{"compound": "CaLuSe2", "space_group": "R-3m", "method": "DFT (PBEsol)", "bulk modulus B_0 [GPa]": 70}
{"compound": "VMoN2", "space_group": "Pnnm", "method": "DFT (PBEsol)", "room-temperature resistivity [μΩ·cm]": 22.6}
{"compound": "Zr3Se2S", "space_group": "R32", "method": "HSE06 hybrid DFT", "average volume per atom [Å³ per atom]": 19.0}
{"compound": "PtAu2Cu", "space_group": "Cmmm", "method": "DFT (PBEsol)", "remark": "without LO-TO splitting", "maximum zone-center phonon frequency (no LO-TO splitting) [cm^-1]": 203}